DFT results

Ta-doped 2H-MoTe2 (P63/mmc, 12.5% of Mo sites substituted, 1.6×10²¹ cm⁻³), periodically doped bulk layered solid, neutral dopants, cell held at the pristine r2SCAN+rVV10 size and shape, no spin-orbit interaction
functional: r²SCAN on r²SCAN+rVV10 geometries
remark: the same calculation in HSE06 missed its lab check
calculated change in the band gap on doping (between the host-like band edges): -0.049 eV

aqueous cleavage of the Si-Cl bond of Si(OSiH3)(OH)2-Cl (a cluster model of SiO2 with leftover Cl) by water, associative mechanism in pure water, 3 extra explicit H2O, alternative to the lowest-energy path found
functional: PBE0-D3(BJ)/SMD//B3LYP-D4
remark: this method missed its lab check
Gibbs energy barrier at 25 °C (largest rise from the reactants or any minimum reached first): 44.5 kJ/mol

the reaction Mo((CH3)3CN)2(N(CH3)2)2* → Mo(CH3C(CH2)(CH3)N)((CH3)3CN)(N(CH3)2)2* + H* on Mo/N-terminated β-Mo2N(001)
functional: harmonic transition-state theory on rev-vdW-DF2
remark: this method missed its lab check on barriers; the program warned about an electronic state
log10 of the forward rate constant in s⁻¹ (200 °C): 5.7
log10 of the forward rate constant in s⁻¹ (300 °C): 6.8
log10 of the forward rate constant in s⁻¹ (400 °C): 7.6
log10 of the backward rate constant in s⁻¹ (300 °C, per site at unit coverages): 4.1
log10 of the reaction probability per collision from the gas (300 °C): 0.0

the gas-phase reaction GeH2(py) → GeH2 + pyridine, py: pyridine
functional: r²SCAN-D4//PBE0-D3(BJ)
remark: not checked against measurements
bond dissociation enthalpy at 298 K: 117.3 kJ/mol

hydroxylated α-Al2O3(0001) slab carrying 15.3 bridging OH groups per square nanometer of surface, surface O atom (bonded to H and 2 Al, and to Mg of the adsorbate; 0.1 Å above the adsorbate-free surface's top heavy atom; one of 2 alike) beside the adsorbed product of the step O-H* + MgCp2 → O-Mg(C5H5)* + CpH, adsorption density 0.73 nm⁻²
functional: r²SCAN+rVV10
remark: the product may have lower forms
bond length O-H: 0.97 Å
shortest bond length O-Al: 1.86 Å
longest bond length O-Al: 2.02 Å
bond length O-Mg (to the adsorbate): 2.02 Å

surface reaction cyclo[C(CH2CH3)(SiH)CHCHCHCH](ads) → EtCp(ads) + SiH(ads) on CoSi2(111) with Si termination
functional: rev-vdW-DF2
remark: this method missed its lab check; the barrier may be too low, as DFT didn't follow the whole path
activation barrier from the adsorbed reactant: 0.66 eV

pseudomorphic V/Au(110)
functional: DFT (PBEsol)
remark: the same calculation in r2SCAN+rVV10 missed its lab check on wetting; the program warned about an electronic state
binding energy per atom of the first monolayer against free atoms (positive if bound): 4.97 eV

amorphous SiO2 with 4.1×10¹⁴ OH/cm², TaCl5 adsorbed on a full inhibitor layer of (dimethylamino)trimethylsilane (bound by SiMe3(NMe2) + H* → SiC3H9* + C2H7N; 2.8 per nm²), less one molecule per cell,, surface cell area 1.45 nm², p = 10 Pa
functional: transition-state theory on r²SCAN+rVV10
remark: not checked against measurements; one patch of a glass that a learned potential made; the slab has a lower form; with estimated vibrations
log10 of the equilibrium fractional coverage by the intact molecule, ignoring reactions (400 °C): -7.2

Zn at the Σ5 (001) twist grain boundary in bcc Mo, one solute atom per 0.99 nm²
functional: RPBE
remark: the same calculation in r2SCAN missed its lab check
segregation energy from a substitutional site in bulk Mo (negative if bound) (most stable site): -0.45 eV

aqueous cleavage of the Si-O bond of Si(C(CH3)3)(OH)2-OSiH3 (a cluster model of a low-k film or a silane's monolayer) by OH⁻, with 3 extra explicit water molecules and 1 M etchant, via an associative route
functional: B3LYP-D4/C-PCM
remark: this method missed its lab check
Gibbs energy rise at 25 °C (between the two points that set ωB97M-V's barrier): 86.6 kJ/mol

HF adsorbate on non-crystalline InGaZnO4 with an areal density of 6.9 OH groups per nm², undissociated, 0.86 molecules/nm²
functional: RPBE-D3//r²SCAN+rVV10
remark: not checked against measurements; one small patch, and a learned potential made the glass; the surface is metastable, as it has a lower form; at best metastable, as a reacted form is lower in r2SCAN+rVV10; a bond of the surface opens
adsorption energy (negative if bound): -0.84 eV

3-atom Co nanocluster on adsorbate-free beta-Si3N4(0001), most stable horizontal arrangement
functional: r²SCAN+rVV10
remark: the surface is metastable, as it has a lower form
shortest Co-Co distance within the cluster: 2.27 Å
shortest distance to a surface N atom: 1.83 Å
net Bader charge on the cluster: 1.18 e
net Hirshfeld spin moment on the cluster: 6.8 μB
adhesion energy against the free cluster frozen in this shape (positive if bound): 9.26 eV

amorphous-phase TiO2, reaction Ti-O + HF → Ti-F + H-O of one molecule with one Ti-O bond, local geometry of one site selected for a low transition state: Ti–O 1.78 Å, Ti–O–Ti 131°, 5 O nearest neighbours at the attacked Ti, 2 Ti at the leaving O
functional: r²SCAN on r²SCAN+rVV10 geometries
remark: the same calculation in r2SCAN+rVV10 missed its lab check on reaction energies; a learned potential made the glass; other bonds change too; the search is unsure in glasses with a metal; the attacked bond doesn't fully break; the energy may include a settling of the glass
reaction energy (from the free gas and the empty glass, negative if favourable): -0.63 eV

freestanding (100)-oriented nonpolar Pbcn ZrO2 thin film with a thickness of 5 cation layers, indexed with a = 5.0 Å, b = 5.6 Å, c = 5.2 Å, no adsorbates
functional: r²SCAN on r²SCAN+rVV10 geometries
remark: not checked against measurements; the Pbcn crystal isn't quite a minimum; it may have no barrier to the lower form; only metastable
surface energy (mean of both faces): 2.0 J/m²
energy relative to the bulk monoclinic (P21/c) phase: 846.1 meV per cation
magnitude of the difference between its faces' vacuum levels: 0.00 eV

the reaction SiF3I* → SiF3* + I* on Co/Si-terminated CoSi(100)
functional: rev-vdW-DF2
remark: not checked against measurements
reaction energy (each species adsorbed separately): -1.30 eV

the reaction cyclo[CH(O)CHCHCHCH]* → CHCHCHCHCHO* on Rh(111)
functional: harmonic transition-state theory on rev-vdW-DF2
remark: this method missed its lab check on barriers
log10 of the forward rate constant in s⁻¹ (200 °C): 6.6
log10 of the forward rate constant in s⁻¹ (300 °C): 7.7
log10 of the forward rate constant in s⁻¹ (400 °C): 8.6
log10 of the backward rate constant in s⁻¹ (300 °C): 3.8

P-4m2 Si3Ge with 2.08% of the Ge atoms replaced by P (2.5×10²⁰ cm⁻³), ordered alloy, periodic dopants in charge state q = 0, undoped lattice parameters from r2SCAN, w/o SOC
functional: r2SCAN meta-GGA
remark: the same calculation in HSE06 missed its lab check; the sampled k-points may miss some valleys
Fermi level above the valence band edge: 0.781 eV
optical effective mass of the electrons: 0.441 m_e
unscreened plasma energy: 0.886 eV

bare Cu(100), ordered monolayer of the carboxylic acid C11H5F17O2 (R-COOH → RCOO* + ½ H2, R = 1H,1H,2H,2H-perfluorodecyl), 3.16 molecules per nm², 1 per cell
functional: r²SCAN+rVV10 on rev-vdW-DF2 geometries
remark: not checked against measurements
reaction energy per molecule (from the uncoated surface and the gas, negative if favourable): -1.87 eV
work function of the uncoated surface: 4.66 eV

ruthenium (space group P63/mmc), C interstitial at a prismatic ⟨a⟩ edge dislocation, Burgers vector b = 1/3⟨11-20⟩, dislocation line ∥ [0001], glide plane (1-100), defect spacing along the line 8.5 Å
functional: DFT (PBEsol)
distance from C to its nearest atom (in the bulk): 1.99 Å
Löwdin charge of C (in the bulk): -0.60 e

Ni2Al3 (space group P-3m1), random distribution of nickel vacancies, 8% of Ni sites, equivalent to 3.0 per 100 total lattice sites, no thermal vibrations, isotropic average
functional: r²SCAN + Kubo-Greenwood on PBEsol geometries
remark: not checked against measurements
residual resistivity: 21.2 μΩ cm
residual resistivity per defect concentration: 7.1 μΩ cm per % of sites

reaction 3 Ir(C2H4)2Cp(g) + 10 SiH3Cl(g) → Ir3Si5(s) + 3 CpH(g) + 5 SiCl2(g) + 6 C2H4(g) + 27/2 H2(g)
functional: optB88-vdW//rev-vdW-DF2
remark: this method missed its lab check, putting depositions too far uphill
electronic reaction energy: 1.00 eV
reaction free energy with each gas at 1 bar (200 °C): -8.79 eV
reaction free energy with each gas at 1 bar (300 °C): -10.64 eV
reaction free energy with each gas at 1 bar (400 °C): -12.50 eV

trivalent Ge center back-bonded to two Ge atoms and one O atom near the Ge(001)/GeO2 interface, 0.9 Å into the Ge from interface 1, total charge 0, reaction: Ge-H + H′2 → Ge-H′ + HH′
functional: HSE06 hybrid DFT
remark: one path at one site in one model; an end point may not be fully relaxed; more than one step, with one saddle converged; not checked against measurements
forward barrier: 2.55 eV
reverse barrier: 2.74 eV

O-site N near the a-HfO2/a-InGaZn4O7 interface, 0.5 Å into the a-InGaZn4O7 from interface 1
functional: TASK
remark: one site in one model; the glass itself may hold the carrier; the same calculation in HSE06 missed its lab check
transition level above valence band of amorphous InGaZn4O7 (+1/-1): 0.73 eV

gas-phase ion-pair formation e⁻ + Ge(vinyl)4 → Ge(vinyl)3⁺ + C2H3⁻ + e⁻
functional: ωB97M-V//ωB97X-D3(BJ)
remark: not checked against measurements
thermochemical threshold energy at 0 K: 9.04 eV

diamond cubic silicon, defect pair of a substitutional Pt dopant and a substitutional Zn dopant, net magnetization 0 μB (q = 0), 1 μB (q = -1)
functional: HISS
mass-weighted displacement ΔQ between the charge states (0/-1): 3.60 amu^½ Å
largest displacement of an atom between the charge states (0/-1): 0.21 Å

aqueous Ga-O scission with H3PO4 as the etching species (GaF2(H2O)-OGa(OH)2(H2O) cluster for Ga2O3), 1 M etchant, 3 more waters treated explicitly, bond from the metal to the incoming group forms first
functional: r²SCAN-D4/SMD//B3LYP-D4
remark: this method missed its lab check; includes the metal's uptake of water; the metal may hold too few waters; forms with a further bridge, which can be much lower, were left out
Gibbs energy of the reactant complex relative to the separated reactants (25 °C): -40.3 kJ/mol
Gibbs energy of the first transition state relative to the separated reactants (Ga-O forms, 25 °C): -11.5 kJ/mol
Gibbs energy of the first intermediate relative to the separated reactants (with the bond whole and a new group other than water on the metal, 25 °C): -45.5 kJ/mol
Gibbs energy of the second transition state relative to the separated reactants (3 H transfers, 25 °C): -42.2 kJ/mol
Gibbs energy of the second intermediate relative to the separated reactants (with the bond whole and a new group other than water on the metal, 25 °C): -66.3 kJ/mol
Gibbs energy of the third transition state relative to the separated reactants (Ga-O breaks, 25 °C): -26.3 kJ/mol

amorphous In-Ga-Zn oxide (In:Ga:Zn = 5:1:6), Zn atom (bonded to 5 O; 3.93 Å from the defect) at an O vacancy (charge 0; the missing O was bonded to 2 In and 2 Zn; nearest metals In at 1.6 Å, Zn at 1.8 Å, Zn at 2.1 Å, In at 2.3 Å and Ga at 3.7 Å)
functional: HSE06 on r²SCAN geometries
remark: such values missed their lab check; a learned potential made the glass
quadrupole coupling C_Q of ⁶⁷Zn: -25.7 MHz

gas-phase reaction BMe2(NEt2) → BMe2(NHEt) + C2H4
functional: transition-state theory on PBE0-D3(BJ)
remark: not checked against measurements
log10 of the high-pressure rate constant in s⁻¹ (200 °C): -24.3
log10 of the high-pressure rate constant in s⁻¹ (300 °C): -17.7
log10 of the high-pressure rate constant in s⁻¹ (400 °C): -13.0

NO adlayer on the Si/Ti-terminated C54-TiSi2(131) surface (a < b < c), A = 1.11 nm²
functional: r²SCAN+rVV10//rev-vdW-DF2
remark: not checked against measurements; the surface itself rearranges; at best metastable in rev-vdW-DF2
mean adsorption energy per adsorbate (negative if bound) (7.2 per nm²): -2.79 eV
mean adsorption energy per adsorbate (negative if bound) (8.1 per nm²): -2.68 eV

YCoC2 (space group Amm2), r2SCAN structure, axes a < b < c
functional: r²SCAN + Boltzmann transport with a constant relaxation time
remark: this method missed its lab check on Hall coefficients for a constant mean free path; the mean Hall coefficient's sign depends on the scattering that is assumed
ordinary weak-field Hall coefficient at 295 K (negative if electron-like) (field along a): 5.31 ×10⁻¹⁰ m³/C
ordinary weak-field Hall coefficient at 295 K (negative if electron-like) (field along b): 2.58 ×10⁻¹⁰ m³/C
ordinary weak-field Hall coefficient at 295 K (negative if electron-like) (field along c): -9.22 ×10⁻¹⁰ m³/C
ordinary weak-field Hall coefficient at 295 K (negative if electron-like) (averaged over directions): -0.444 ×10⁻¹⁰ m³/C

gaseous ReF5, name: rhenium pentafluoride
functional: binary-encounter-Bethe (BEB) theory on Hartree-Fock orbitals with an ωB97M-V threshold
remark: not checked against measurements; Hartree-Fock's electronic state may differ from DFT's
total electron-impact ionization cross section at 100 eV: 8.19 Å²
total electron-impact ionization cross section at 200 eV: 7.79 Å²
total electron-impact ionization cross section at 500 eV: 5.29 Å²
total electron-impact ionization cross section at 1000 eV: 3.41 Å²

gas-phase dissociative ionization e⁻ + Pd(allyl)H → PdH + allyl⁺ + 2 e⁻
functional: CCSD(T)//ωB97X-D3(BJ)
remark: not checked against measurements
thermochemical threshold energy at 0 K: 10.40 eV